Simulation summary

Task: estimate the HSE result for interstitial O in amorphous In-Ga-O with an In/Ga atomic ratio of 1/2 (site of a peroxide dumbbell at defect charge 0, one O lying 1.95 Å from Ga and 2.18 Å from In, its partner 2.14 and 2.15 Å from two In atoms) (remark: a learned potential made the glass; not checked against measurements, and a related check on crystals missed; a single hole may be bound too weakly; one site in one model; includes a lasting rearrangement of the glass).
Answer: transition level ε(0/-) measured down from the CBM 0.29 eV, transition level ε(-/2-) measured down from the CBM 1.64 eV, transition level ε(0/-) measured from the VBM 2.76 eV and transition level ε(-/2-) measured from the VBM 1.41 eV

Q: What does DD-PBE0 give for interstitial O in amorphous In-Ga-Zn oxide (In:Ga:Zn = 4:1:1) (at a site where it rests at charge 0 as a peroxide ion, with O bonded to Zn at 2.04 Å, In at 2.20 Å, In at 2.46 Å, and O bonded to In at 2.10 Å, In at 2.35 Å) (remark: a learned potential made the glass; not checked against measurements, and a related check on crystals missed; one site in one model)?
A: The transition level ε(0/2-) measured down from the CBM is 1.08 eV and the transition level ε(0/2-) measured from the VBM is 1.79 eV.

Task: estimate the r²SCAN result for interstitial oxygen in amorphous indium gallium zinc oxide (In:Ga:Zn = 2:1:2) (site hosting a peroxo group at net defect charge 0, with Ga–O (1.98 Å) and In–O (2.24 Å) bonds to one atom and two Zn–O bonds (1.95, 1.99 Å) to the other) (remark: a learned potential made the glass; not checked against measurements, and a related check on crystals missed; a single hole may be bound too weakly; one site in one model; a lower form of another sort isn't counted; the holes would rather be in the valence band).
Answer: transition level ε(-/2-) measured down from the CBM 1.13 eV and transition level ε(-/2-) measured from the VBM -0.02 eV

Task: estimate the HSE06 (relaxed in HSE06) result for interstitial oxygen in amorphous indium gallium zinc oxide (In:Ga:Zn = 4:2:3) (at a site where it rests at charge 0 as a peroxide ion, with O bonded to Ga at 1.96 Å, Zn at 2.07 Å, and O bonded to Zn at 2.19 Å, In at 2.29 Å, In at 2.37 Å) (remark: a learned potential made the glass; not checked against measurements, and a related check on crystals missed; one site in one model).
Answer: transition level ε(0/-) measured down from the CBM -0.02 eV, transition level ε(-/2-) measured down from the CBM 0.93 eV, transition level ε(0/2-) measured from the VBM 1.84 eV, transition level ε(0/-) measured from the VBM 2.31 eV and transition level ε(-/2-) measured from the VBM 1.36 eV

Q: What does HSE06 (relaxed in HSE06) give for interstitial O in amorphous In-Ga-Zn oxide (In:Ga:Zn = 3:2:1) (at a site where it rests at charge 0 as a peroxide ion, with O bonded to Ga at 1.93 Å, In at 2.28 Å, and O bonded to In at 2.25 Å) (remark: a learned potential made the glass; not checked against measurements, and a related check on crystals missed; the RPA puts such levels lower in energy; one site in one model; includes a lasting rearrangement of the glass)?
A: The transition level ε(0/2-) measured down from the CBM is 0.79 eV.

Task: estimate the HSE result for N occupying the oxygen site in amorphous 1:1:2 In-Ga-Zn oxide (oxygen site, original nearest neighbors: Ga 1.88 Å, Zn 2.02 Å, Zn 2.07 Å, Zn 2.08 Å) (remark: a learned potential made the glass; not checked against measurements, and a related check on crystals missed; the RPA puts such levels lower in energy; one site in one model; may include the glass's own relaxation; includes a lasting rearrangement of the glass).
Answer: transition level ε(+/-) measured down from the CBM 1.59 eV

Task: estimate the DD-PBE0 result for interstitial hydrogen in amorphous indium gallium zinc oxide (In:Ga:Zn = 3:1:2) (realization no. 3 of the 168-atom cell) (remark: a learned potential made the glass; not checked against measurements).
Answer: (+1/-1) CTL below the CBM (minimum-energy site for each charge, hydridic H only at -1) -0.69 eV and energy of the conduction band minimum relative to the (+1/-1) transition level, between each charge state's most favourable site -0.47 eV

Task: estimate the HSE result for oxygen interstitial (O_i) in amorphous InGaZnO4 (at a site where it rests at charge 0 as a peroxide ion, with O bonded to Zn at 1.97 Å, Zn at 2.02 Å, In at 2.52 Å, and O bonded to Ga at 1.92 Å, In at 2.23 Å) (remark: a learned potential made the glass; not checked against measurements, and a related check on crystals missed; the RPA puts such levels lower in energy; one site in one model).
Answer: transition level ε(0/2-) measured down from the CBM 0.80 eV

Task: estimate the HISS result for the +2 charge state of the peroxide created when holes self-trap in amorphous 5:1:6 In-Ga-Zn oxide (within a few angstroms of a valence-band-edge oxygen atom, originally with zinc neighbors at 1.89, 1.93, 1.95 and 2.04 Å) (remark: a learned potential made the glass; not checked against measurements, and a related check on crystals missed; one site in one model).
Answer: transition level ε(2+/0) measured down from the CBM 1.85 eV and transition level ε(2+/0) measured from the VBM 1.25 eV

Task: estimate the r2SCAN+rVV10 + SOC result for substitutional point defect Re_B in an unsupported h-BN monolayer (remark: the conduction band edge is a weakly bound state; such values missed their lab check).
Answer: transition level ε(+/0) measured down from the CBM 3.82 eV and transition level ε(0/-) measured down from the CBM 0.66 eV

Task: estimate the DD-PBE0 result for the F-for-O substitution in amorphous In-Ga oxide with 2 In to every 1 Ga (O site, d(O–Ga) = 1.87, 1.89 Å and d(O–In) = 2.41, 2.47 Å in the pristine structure) (remark: a learned potential made the glass; not checked against measurements; one site in one model).
Answer: transition level ε(+/-) measured down from the CBM -0.12 eV

Task: estimate the HSE06 (relaxed in HSE06) result for N occupying the oxygen site in amorphous 2:3:1 In-Ga-Zn oxide (O site, d(Ga–O) = 1.83, 1.87 Å and d(In–O) = 2.16 Å in the defect-free cell) (remark: a learned potential made the glass; not checked against measurements, and a related check on crystals missed; one site in one model).
Answer: transition level ε(+/0) measured down from the CBM 1.06 eV, transition level ε(0/-) measured down from the CBM 1.27 eV, transition level ε(+/-) measured from the VBM 1.41 eV, transition level ε(+/0) measured from the VBM 1.52 eV and transition level ε(0/-) measured from the VBM 1.30 eV

Task: estimate the HISS result for N on O's site in amorphous In-Zn oxide (In:Zn = 2:1) (at an O site originally bonded to Zn at 1.90 Å, In at 2.05 Å, In at 2.08 Å) (remark: a learned potential made the glass; not checked against measurements, and a related check on crystals missed; one site in one model; includes a lasting rearrangement of the glass).
Answer: transition level ε(+/-) measured down from the CBM 0.79 eV and transition level ε(+/-) measured from the VBM 2.04 eV

Task: estimate the HSE06 (relaxed in HSE06) result for F occupying the oxygen site in amorphous 2:1:1 In-Ga-Zn oxide (O site, d(O–Zn) = 1.91, 1.95 Å and d(O–In) = 2.18, 2.28 Å in the pristine structure) (remark: a learned potential made the glass; not checked against measurements; one site in one model; includes a lasting rearrangement of the glass).
Answer: transition level ε(+/-) measured down from the CBM -1.07 eV

Task: estimate the HSE result for N occupying the oxygen site in amorphous 2:1:3 In-Ga-Zn oxide (local environment of the original O: three In–O bonds (2.10, 2.10, 2.26 Å), one Zn–O bond (2.17 Å)) (remark: a learned potential made the glass; not checked against measurements, and a related check on crystals missed; the RPA puts such levels lower in energy; one site in one model).
Answer: transition level ε(+/-) measured down from the CBM 0.49 eV

Task: estimate the HSE result for Cl on O's site in amorphous In-Ga-Zn oxide (In:Ga:Zn = 3:1:1) (mean over sites) (remark: a learned potential made the glass; not checked against measurements; some sites trap no further electrons; some of its traps are shallow in r2SCAN, and may ionise in a larger cell).
Answer: transition level ε(+/-) measured down from the CBM -1.01 eV

Task: estimate the DD-PBE0 result for interstitial oxygen in amorphous indium gallium zinc oxide (In:Ga:Zn = 1:3:2) (site hosting a peroxo group at net defect charge 0, with Ga–O (1.87 Å) and Zn–O (2.07 Å) bonds to one atom and two In–O bonds (2.19, 2.25 Å) to the other) (remark: a learned potential made the glass; not checked against measurements, and a related check on crystals missed; one site in one model).
Answer: transition level ε(0/2-) measured down from the CBM 1.72 eV and transition level ε(0/2-) measured from the VBM 2.18 eV

Q: What does HSE give for interstitial O in amorphous In-Zn-O with an In/Zn atomic ratio of 1/1 (site of a peroxide dumbbell at defect charge 0, one O lying 2.02 Å from Zn and 2.24 Å from In, its partner 2.19 and 2.32 Å from two In atoms) (remark: a learned potential made the glass; not checked against measurements, and a related check on crystals missed; the RPA puts such levels lower in energy; one site in one model; includes a lasting rearrangement of the glass)?
A: The transition level ε(0/2-) measured down from the CBM is 0.38 eV.

Task: estimate the r²SCAN result for a peroxy linkage formed by self-trapped holes (charge state +2) in an amorphous oxide of In and Ga in the atomic ratio 1:5 (on atoms within a few Å of an O site at the VBM, initially bonded to Ga (1.86 Å), In (2.03 Å) and In (2.13 Å)) (remark: a learned potential made the glass; not checked against measurements, and a related check on crystals missed; one site in one model).
Answer: transition level ε(2+/0) measured down from the CBM 1.65 eV and transition level ε(2+/0) measured from the VBM 0.26 eV

Task: estimate the HSE06 (relaxed in HSE06) result for interstitial O in amorphous In-Zn-O with an In/Zn atomic ratio of 1/2 (at a site where it rests at charge 0 as a peroxide ion, with O bonded to Zn at 1.94 Å, In at 2.29 Å, In at 2.55 Å, and O bonded to Zn at 1.99 Å, In at 2.18 Å) (remark: a learned potential made the glass; not checked against measurements, and a related check on crystals missed; the RPA puts such levels lower in energy; one site in one model).
Answer: transition level ε(0/2-) measured down from the CBM 1.15 eV

Task: estimate the HSE06 (relaxed in HSE06) result for interstitial H in amorphous In-Ga-Zn oxide (In:Ga:Zn = 2:2:1) (mean over samples) (remark: a learned potential made the glass; not checked against measurements; the RPA puts such levels lower in energy; some of its traps are shallow in r2SCAN, and may ionise in a larger cell).
Answer: energy of the conduction band minimum relative to the (+1/-1) transition level, between each charge state's most favourable site -0.48 eV

Q: What does HSE06 (relaxed in HSE06) give for an interstitial O2 molecule in amorphous In-Zn oxide (In:Zn = 1:5) (mean over sites beside voids) (remark: a learned potential made the glass; not checked against measurements, and a related check on crystals missed; the sites that gave a value needn't be typical)?
A: The transition level ε(0/2-) measured down from the CBM is 0.75 eV and the transition level ε(0/-) measured down from the CBM is 1.07 eV.

Task: estimate the HISS result for oxygen vacancy in amorphous indium–gallium–zinc oxide (In:Ga:Zn atomic ratio 1:3:6) (realization no. 7 of the 154-atom cell) (remark: a learned potential made the glass; not checked against measurements).
Answer: energy of the conduction band minimum relative to the (+2/0) transition level, between each charge state's most favourable site 0.49 eV

Q: What does HSE06 (relaxed in HSE06) give for the O2 interstitial in amorphous Ga-Zn oxide with a cation ratio of Ga:Zn = 1:5 (at a site beside a void where it rests at charge 0 as a triplet O2 molecule, with O bonded to Zn at 2.44 Å, and O bonded to Zn at 2.40 Å) (remark: a learned potential made the glass; not checked against measurements, and a related check on crystals missed; one site in one model)?
A: The transition level ε(0/2-) measured down from the CBM is 1.00 eV.